{"compound": "a-SiOC (9 at.% C, H-free, Si₄₂C₁₀O₆₄ supercell)", "system": "reaction Si-C + NH3 → Si-NH2 + H-C of one molecule with one Si-C bond, one typical bond, r(Si–C) = 1.89 Å, CN(attacked Si) = 3 O + 1 C, CN(leaving C) = 4 Si, θ at C = 107°, 114°, 117° relative to the bond", "method": "rev-vdW-DF2 on r2SCAN+rVV10 geometries", "remark": "barely checked against measurements; the glass is a bond-switching model; probably about 0.2 eV too low, to judge by coupled cluster on molecules", "relative TS energy ΔETS (w.r.t. the gas-phase reactant and guest-free glass) [eV]": 2.89}
{"compound": "polar orthorhombic (Pca21) ZrO2 with Ti on 6.25% of the cation sites", "system": "clamped to the polar phase's (001) plane at +1% biaxial strain, in its own lowest orientation, one quasi-random Zr30Ti2O64 cell", "method": "r2SCAN+rVV10", "remark": "not checked against measurements", "shortest axis of the pseudocubic unit cell [Å]": 5.020, "second-longest pseudocubic lattice parameter [Å]": 5.091, "long-axis lattice parameter of the pseudocubic cell [Å]": 5.317}
{"compound": "Ru₂Si", "space_group": "Pnma", "system": "Ru self-interstitial, with one silicon atom dislodged from its original site", "method": "RPBE + defect scattering theory", "remark": "not checked against measurements; less reliable, as a host atom has left its site; may depend on the cell's size", "orientationally averaged specific residual resistivity (dilute limit) [μΩ cm per at.%]": 112}
{"compound": "gaseous BHBr⁺", "system": "singlet, cation of: bromohydridoboron", "method": "ωB97X-D3(BJ)", "distance between B and H [Å]": 1.175, "distance between B and Br [Å]": 1.736, "Br–B–H angle [°]": 180}